DFT results

At the HSE06 level, the C_O–C_O center in polar orthorhombic HfO₂ in Pca2₁, no. 29 (charge +1, spin 1/2, on the O site with 4 Hf at a mean 2.18 Å and the O site with 4 Hf at a mean 2.18 Å, about C1 symmetry, nucleus: O with 4 Hf at 2.11 to 2.33 Å, 3.48 Å from the atom with the most spin) (remark: the electron may be partly the host's own) shows a net p spin on the atom (in its PAW sphere) of 0.016 electrons.